DFT results

Task: estimate the r2SCAN meta-GGA result for Y3Fe4B4H2 (I4/mmm).
Answer: net magnetic moment 0.00 μB/atom

Q: What does r2SCAN meta-GGA give for Be₃SiB₂ (R3̄m)?
A: The volume is 9.1 Å³/atom.

Q: What does HSE06 hybrid DFT give for Ti₂Rb₄NH₂OF₁₅ (P1)?
A: The computed band gap is 4.65 eV.

Task: estimate the HSE06 hybrid DFT result for SrBr₂Cl₄ (Cmce).
Answer: computed band gap 2.70 eV